Ir3Rh, (111) slab, about 9 Å thick, with iron in place of the outermost rhodium by r2SCAN (remark: doubtful) => total magnetic moment per atom 0.47 Bohr magnetons per atom
ScAl2B3N6 in Cm, Ge substituting for Al (site 2 of 2), 1 in 6 by r2SCAN => substitution energy 4.47 eV